Calculated properties

[DFT-r2SCAN] Sc3Mn in Cmcm: cell volume per atom = 22.2 A^3/atom
[DFT-r2SCAN] HfRh2P2 in P-3m1: ρλ along the worst axis = 14.8 ×10⁻¹⁶ Ω m²
[r2SCAN+rVV10] CsTbS2 in P63/mmc: cell volume per atom = 28.8 A^3/atom
[DFT-r2SCAN] Zr6RuAs2 in P-62m: hyperbolic window width = 0.00 eV, ⟨ε2^inter⟩ (800–2500 nm) = 40